Simulation summary

With DFT (r2SCAN), we obtain for an In atom (bonded to 5 O and 1 H; to 5 O without the defect; 2.34 Å from the defect) at interstitial H (charge -1; as H on metal; nearest metals In at 1.9 Å, In at 2.3 Å, Ga at 3.2 Å, In at 3.2 Å and In at 3.3 Å) in low-density amorphous InGaZnO4 (5.53 g/cm³) (remark: not checked against measurements; a learned potential made the glass; usually not the lowest form at this charge; without the cell's charged background, about 0.2 eV higher per unit of positive charge; with the core hole its sign may differ) an initial-state contribution to the In 1s binding energy shift from the average over In atoms in the defect-free film of -0.08 eV and an initial-state ΔBE(In 1s) vs. the same atom without the defect of -0.20 eV.